formula & symmetry & system & method & remark & result \\
\hline
W(110) (clean surface) & - & reaction HfCp(NMe2)3 → Hf(C5H5)(NMe2)2* + NMe2* (HfCp(NMe2)3 = (cyclopentadienyl)tris(dimethylamido)hafnium) at a full inhibitor layer of C6H6 (bound by C6H6 → C6H5* + ½ H2; 2.7 per nm²), 1.48 nm² cell & optB88-vdW//r2SCAN+rVV10 & not checked against measurements; from a constrained structure, not a true saddle; the inhibitors move aside, over an unknown barrier & TS energy relative to separated reactants 1.98 eV; reaction barrier from the adsorbed state 3.04 eV; TS energy on the inhibited surface relative to that on the uninhibited surface, each at its best site 4.22 eV \\
HF on the (0001) surface of ruthenium precovered with 5.9 iodine atoms per nm² & - & 1.02 nm² cell & optB88-vdW//rev-vdW-DF2 & the same calculation in rev-vdW-DF2 missed its lab check on clean surfaces & adsorbate binding energy (negative = attractive) -0.36 eV; coverage-induced change in adsorption energy from the clean surface (positive if weaker) -0.13 eV \\
SiHCl$_{3}$ on an amorphous SiO$_{2}$ film surface with [OH] = 4.1 nm⁻² & - & coverage 0.69 per nm², intact & r2SCAN+rVV10 & this method missed its lab check; one small patch, and a learned potential made the glass; the surface is metastable, as it has a lower form & electronic adsorption energy ΔE$_{ads}$, exothermic negative -0.63 eV \\
pentatitanium trisilicide & #193 & jump of one matrix titanium atom into an adjacent vacant titanium site, 3.16 Å jump with fractional vector 0, 0.25, 0.5, from the 6g Ti site to an equivalent one & PBEsol + a wind-force scattering model & the same calculation in r2SCAN missed its lab check; may be far off, as the crystal has few carriers; not relaxed in its magnetic state; its sign is often wrong in transition metals & electron-wind parameter K = ρZ_wind for I ∥ jump vector, counted negative when the wind drives the atom along the electron flow 108 uOhm cm \\
oxygen interstitial defect in a-Ga-Zn-O, Ga/Zn = 1/5 & - & at a site where it rests at charge 0 as a peroxide ion, with O bonded to Zn at 1.93 Å, Zn at 1.95 Å, and O bonded to Zn at 1.95 Å, Ga at 1.98 Å & HSE06 & a learned potential made the glass; not checked against measurements, and a related check on crystals missed; a single hole may be bound too weakly; one site in one model & effective two-electron correlation energy (U_eff) -1.16 eV \\
Mo–(CH$_{3}$)$_{3}$CN bond cleavage in adsorbed Mo((CH$_{3}$)$_{3}$CN) on Mo(110), with both fragments staying adsorbed & - & - & harmonic transition-state theory on RPBE//rev-vdW-DF2 & the saddle has no imaginary mode on a rigid slab; the barrier may be far too high, as the path may not begin at the reactant's lowest pose & log10 of the reverse rate coefficient in s⁻¹ per surface site at 300 °C, for unit coverages of the reacting species 4.8 \\
wurtzite ZnO & P63mc & vacancy of O next to a vacancy of Zn, in its lowest form at each charge & HSE06 & not checked against measurements & algebraically smallest eigenvalue of P$_{ij}$, the elastic dipole tensor, in the 0 charge state (positive if the crystal expands) 7.1 eV; intermediate eigenvalue of the elastic dipole tensor in charge state 0 (positive for lattice expansion) 8.2 eV; largest principal value of the elastic dipole tensor in charge state 0 (positive for lattice expansion) 8.3 eV \\
fcc Cu(111) / D022 Al3Ti(112) junction & - & listed from the bottom up, matched at 15:3 surface cells, strained by up to 2.2%, each crystal's close-packed rows turned from the last one's by 11° & RPBE & the same calculation in r2SCAN missed its lab check; an idealized interface & work of adhesion between bottom Cu and top Al$_{3}$Ti 2.19 J m-2 \\